Calculated properties

Task: estimate the r2SCAN + SOC result for LaMnGa₆ (P4/mmm, no. 123).
Answer: orbital moments (spins along c, Mn) 0.005 μB, orbital moments (spins along a, La) -0.006 μB and orbital moments (spins along a, Mn) 0.023 μB

Task: estimate the r2SCAN + SOC result for TlAgMnI₄ (I-4, no. 82).
Answer: orbital moments (spins along c, Mn) 0.039 μB and orbital moments (spins along a, Mn) 0.017 μB

Task: estimate the r2SCAN + SOC result for FeCoAlGe (F-43m).
Answer: orbital moments (spins along c, Fe) 0.019 μB, orbital moments (spins along c, Co) 0.020 μB, orbital moments (spins along a, Fe) 0.026 μB and orbital moments (spins along a, Co) 0.025 μB

Q: What does r2SCAN + SOC give for NiRuRh₆ (P4/mmm, no. 123)?
A: The orbital moments (spins along a, Ru) is 0.008 μB, the orbital moments (spins along c, Ni) is 0.070 μB and the orbital moments (spins along c, Ru) is 0.005 μB.

Q: What does r2SCAN + SOC give for Mn₂FeZnN (P4/mmm, no. 123)?
A: The orbital moments (spins along [0.22 0.22 1], Mn) is 0.009 μB, the orbital moments (spins along [0.22 0.22 1], Fe) is 0.055 μB, the orbital moments (spins along [0.22 0.22 1], N) is -0.002 μB, the orbital moments (spins along [1 −1 0], Mn) is 0.010 μB, the orbital moments (spins along [1 −1 0], Fe) is 0.041 μB and the orbital moments (spins along [1 −1 0], N) is -0.002 μB.

Task: estimate the r2SCAN + SOC result for Fe₅Pt₄ (I4/mmm, no. 139).
Answer: orbital moments (spins along c, Pt) 0.067 μB and orbital moments (spins along a, Pt) 0.083 μB

Task: estimate the r2SCAN + SOC result for Cs₂MnSe₂ (Ibam, no. 72).
Answer: orbital moments (spins along a, Mn) 0.016 μB and orbital moments (spins along b, Mn) 0.015 μB

Q: What does r2SCAN + SOC give for Y3Co4Al4 (I-43m)?
A: The orbital moments (spins along [101], Co) is 0.048 μB and the orbital moments (spins along [1 0 −1], Co) is 0.048 μB.

Task: estimate the r2SCAN + SOC result for Ag₂MnAuCl₈ (P-1, no. 2).
Answer: orbital moments (spins along [0.86 0.78 1], Ag) 0.003 μB, orbital moments (spins along [0.86 0.78 1], Mn) -0.008 μB and orbital moments (spins along [−0.64 1 −0.16], Mn) 0.004 μB

Q: What does r2SCAN + SOC give for Mn₂Pd₃Ag (P4/mmm, no. 123)?
A: The orbital moments (spins along c, Mn) is 0.014 μB and the orbital moments (spins along a, Mn) is 0.013 μB.

Task: estimate the r2SCAN + SOC result for GdScCCl₂ (P3m1, no. 156).
Answer: orbital moments (spins along c, Gd) 0.010 μB and orbital moments (spins along a, Gd) 0.011 μB

Q: What does r2SCAN + SOC give for LaYMn₄Si₄ (P4/mmm, no. 123)?
A: The orbital moments (spins along c, Mn) is 0.006 μB and the orbital moments (spins along a, Mn) is 0.012 μB.